Calculated properties

amorphous BiHfSiTeOx (Bi:Hf:Si:Te = 25:6:5:64); r2SCAN+rVV10 (remark: a learned potential made the glass); mass density: 6.334 g/cm^3; elastic modulus: 45.2 GPa; mean coordination of the cations: 4.56; bond length averaged over all bonds: 2.078 angstrom; formation energy E_f: -1.42 eV/atom